First-principles data

In4SnS8 (space group R3m), mobile holes (h⁺) by r2SCAN + SOC (remark: The undoped crystal's own electrons and holes change the coefficient by 10 μV/K or more up to 10¹⁸ per cm³ at 600 K and up to 10¹⁹ at 900 K, and the second set's often at heavier doping and lower temperature too. Those values, of which some even have their sign reversed, hang on the gap, and on giving electrons and holes the same relaxation time. r2SCAN usually makes a gap too narrow. HSE06 gives these bands a gap of 1.26 eV) => maximum PF/τ at 300 K 21 ×10¹⁰ W/(m K² s), maximum PF/τ at 600 K 31 ×10¹⁰ W/(m K² s), maximum PF/τ at 900 K 40 ×10¹⁰ W/(m K² s)